According to r²SCAN, an O atom (bonded to 2 In, 1 Ga and 1 Zn; 3.13 Å from the defect) at an O vacancy holding one H (charge -1; as H on metal; the missing O was bonded to 1 In, 1 Ga and 1 Zn; nearest metals Ga at 1.8 Å, Zn at 2.5 Å, In at 2.6 Å, Zn at 3.0 Å and In at 3.5 Å) in amorphous In-Ga-Zn oxide (In:Ga:Zn = 4:2:3) (remark: such values missed their lab check; a learned potential made the glass; it may ionize in a larger cell; metals trap two of the electrons, and in HSE06 such forms are almost never as stable as charge +1) has a NQCC C_Q for ¹⁷O of -2.54 MHz and an electric-field-gradient (EFG) asymmetry η of 0.80.